First-principles data

DFT (r2SCAN) gives cubic antiperovskite Ca₃SiO an elastic constant (C11) of 143 GPa, an elastic constant (C12) of 27.6 GPa and an elastic constant (C44) of 55.2 GPa.
r2SCAN+rVV10 predicts that monoclinic GeSiSe₃ (C2/m) has an elastic constant (C11) of 74.7 GPa, an elastic constant (C12) of 6.2 GPa, an elastic constant (C13) of 9.0 GPa, an elastic constant (C22) of 115 GPa, an elastic constant (C23) of 14.4 GPa and an elastic constant (C33) of 23.9 GPa.
DFT (r2SCAN) gives monoclinic TlFeS₂ (C2/m) an elastic constant (C11) of 26.6 GPa, an elastic constant (C12) of 8.2 GPa, an elastic constant (C13) of 14.6 GPa, an elastic constant (C22) of 69.5 GPa, an elastic constant (C23) of 13.8 GPa and an elastic constant (C33) of 27.3 GPa.
DFT (r2SCAN) gives orthorhombic La₃PtSi₃ (Imm2) an elastic constant (C11) of 122 GPa, an elastic constant (C12) of 52.0 GPa, an elastic constant (C13) of 53.3 GPa, an elastic constant (C22) of 119 GPa, an elastic constant (C23) of 46.3 GPa and an elastic constant (C33) of 133 GPa.
r2SCAN+rVV10 predicts that monoclinic BaAuScSe₃ (P2₁/m) has an elastic constant (C46) of -1.4 GPa.
DFT (r2SCAN) gives Pd3Se (Cmcm) an elastic constant (C11) of 206 GPa, an elastic constant (C12) of 151 GPa, an elastic constant (C13) of 102 GPa, an elastic constant (C22) of 213 GPa, an elastic constant (C23) of 102 GPa and an elastic constant (C33) of 90.3 GPa.
DFT (r2SCAN) predicts that Tutton salt Tl₂Zn(SeO₄)₂·6H₂O has an elastic constant (C11) of 36.4 GPa, an elastic constant (C12) of 19.9 GPa, an elastic constant (C13) of 23.5 GPa, an elastic constant (C22) of 44.6 GPa, an elastic constant (C23) of 16.8 GPa and an elastic constant (C33) of 46.0 GPa.
DFT (r2SCAN) gives SrCa4P8 (C2/m) an elastic constant (C44) of 36.1 GPa, an elastic constant (C55) of 46.2 GPa, an elastic constant (C66) of 38.7 GPa, an elastic constant (C15) of -9.1 GPa, an elastic constant (C25) of 9.7 GPa and an elastic constant (C35) of -1.5 GPa.